Compound & Space group & Functional & Mixing energy relative to InAs and AlAs in the P3m1 structure [meV per atom] \\
\hline
InAl₅As₆ & P31m & PET-OMat-S (machine-learned potential) & 4.086 \\